DFT results

formula, symmetry, system, theory, avg. transverse strain εT [%]
PbSn2C3, P3m1, -1% uniaxial strain along [0001], GGA-PBEsol, 0.174
Pt6GeSi2, P-6, -2% [0001] uniaxial strain, r²SCAN, 0.761
CdZnSe2, P3m1, +1.5% uniaxial strain along [0001], GGA-PBEsol, -0.498
Tl3Br2I, P-6m2, +1% [0001] uniaxial strain, GGA-PBEsol, -0.512
Re, P63/mmc, +2% [0001] uniaxial strain, GGA-PBE, -0.471
MgAg4Cd2Sn, R-3m, -1% [0001] uniaxial strain, GGA-PBE, 0.269
ScAlO3, R32, +2% [0001] uniaxial strain, GGA-PBEsol, -0.465
ordered BaHf0.5Zr0.5O3, P4/mmm, +0.75% [001] uniaxial strain, GGA-PBEsol, -0.149
delafossite CuTaN2, R-3m, -3% [1-100] uniaxial strain, r²SCAN, 0.621
CdFeOS, R3m, -0.5% uniaxial strain along [0001], GGA-PBEsol, 0.252
ordered In0.25Ga0.625Al0.125P, P3m1, +1% [1-100] uniaxial strain, GGA-PBEsol, -0.231
InBNSb, R3m, -0.75% uniaxial strain along [11-20], GGA-PBEsol, 0.179
Cd6HgTe7, R3m, +3% [0001] uniaxial strain, GGA-PBE, -0.795
Tl2LiInCl6, P-3m1, +2% [0001] uniaxial strain, GGA-PBE, -0.022
ordered Mg0.5Hg0.5Se, P3m1, -0.75% [1-100] uniaxial strain, GGA-PBEsol, 0.277
ordered Hf0.25Zr0.5Ti0.25O2, I-4, +3% [001] uniaxial strain, GGA-PBEsol, -0.465
InAlO3, R32, +1.5% [1-100] uniaxial strain, GGA-PBEsol, -0.476
GeSi5, P3m1, +1% [0001] uniaxial strain, GGA-PBE, -0.154
Ba2LaTaO6, R-3, -0.75% [0001] uniaxial strain, GGA-PBE, 0.213
InGaSe2, P3m1, -1.5% uniaxial strain along [11-20], rev-vdW-DF2, 0.371
W3MoCrN5, P3m1, -0.5% [0001] uniaxial strain, GGA-PBEsol, 0.147
Ru2PtAgAl, I4mm, +4.5% [110] uniaxial strain, GGA-PBEsol, -1.501
Hf2Zr2C3N, R3m, +0.75% [0001] uniaxial strain, GGA-PBE, -0.148
HfZrNbN3, P3m1, +4.5% [0001] uniaxial strain, GGA-PBEsol, -1.317